First-principles data

* cubic diamond (carbon), chlorine interstitial (Cl(i)), best-case growth conditions for incorporation, μ_Cl = -1.2 eV with the elemental standard state as zero: r²SCAN with HSE06 band edges (remark: a lower state may be missing; not checked against measurements) formation energy with Fermi level at valence band top (charge +1) 21.15 eV, formation energy with Fermi level at valence band top (charge 0) 23.04 eV, formation energy with Fermi level at valence band top (charge -1) 26.18 eV, formation energy with Fermi level in mid gap 23.04 eV
* zinc-blende indium monophosphide in F-43m, cubic, lithium interstitial (Li(i)), best-case growth conditions for incorporation, μ_Li = -0.93 eV with the elemental standard state as zero: r²SCAN+rVV10 with HSE06 band edges (remark: a lower state may be missing; not checked against measurements) formation energy with Fermi level at valence band top (charge +1) -0.70 eV, formation energy with Fermi level in mid gap 0.00 eV
* B-ditantalum pentoxide in C2/c, monoclinic, molybdenum incorporated on the tantalum sublattice (Mo(Ta)), each chemical potential set to the energy per atom of the pure element: HSE06 (remark: not converged with the cell's size; a hybrid suits this metal reservoir poorly; not checked against measurements) formation energy with Fermi level at valence band top (charge -3) 15.76 eV
* sinoite (disilicon dinitride oxide), silver incorporated on the silicon sublattice (Ag(Si)), each chemical potential set to the energy per atom of the pure element: HSE06 (remark: not checked against measurements) formation energy with Fermi level at valence band top (charge -3) 20.29 eV
* HfZrO4 in Cmmm, P on O's site, on the 4g site with 1 Hf + 2 Zr neighbours at a mean 2.10 Å, in the growth that favours it most, with chemical potentials relative to the elements of 0 eV for P and -3.99 eV for O: r²SCAN with HSE06 band edges (remark: an unsure finite-size correction; the host itself is unstable; the chemical potentials are unsure; not checked against measurements) formation energy with Fermi level at valence band top (charge +5) -11.51 eV
* B4C (tetraboron carbide) in Cm, monoclinic, silicon interstitial (Si(i)), best-case growth conditions for incorporation, μ_Si = -0.08 eV with the elemental standard state as zero: r²SCAN with HSE06 band edges (remark: a lower state may be missing; the guest may have taken a host atom's site; not checked against measurements) formation energy with Fermi level at valence band top (charge 0) 6.21 eV, formation energy with Fermi level at valence band top (charge -2) 11.25 eV, formation energy with Fermi level in mid gap 6.21 eV
* ZnInGaO4 (IGZO) in R3m, rhombohedral, gold incorporated on the zinc sublattice (Au(Zn)), optimal growth conditions for doping, Au at 0 eV and Zn at -2.18 eV on a chemical-potential scale where the pure elements are 0: r²SCAN with HSE06 band edges (remark: the defect may not keep this charge in a larger cell; an unsure finite-size correction; not checked against measurements) formation energy with Fermi level at valence band top (charge +3) 1.02 eV
* tetragonal magnesium difluoride, zinc interstitial (Zn(i)), best-case growth conditions for incorporation, μ_Zn = 0 eV with the elemental standard state as zero: r²SCAN with HSE06 band edges (remark: a lower state may be missing; the guest may have taken a host atom's site; an unsure finite-size correction; not checked against measurements) formation energy with Fermi level at valence band top (charge +2) -7.34 eV, formation energy with Fermi level in mid gap 2.13 eV